DFT results

According to mBJ, Ba3SiSe (space group Imma) has a calculated min. direct gap of 0.640 eV. According to SevenNet-0 (machine-learned potential), HfZrV6N8 (space group Fmmm) (remark: without LO-TO splitting) has a highest optical phonon frequency at Γ of 620 cm⁻¹.